formula	symmetry	system	method	remark	out-of-plane expansion at the sheet [Å]
cubic elemental rhodium (Rh)	Fm3̄m	cleavage along a (111) plane doped with Ir at Rh sites, 1 Ir per 4 primitive in-plane unit cells (planar density 4.0 × 10¹⁴ cm⁻²), electrically neutral cell, fracture plane between layers 2.19 Å apart, Ir inside the crystal before fracture	DFT (r2SCAN)	estimated from the stress that remains	0.00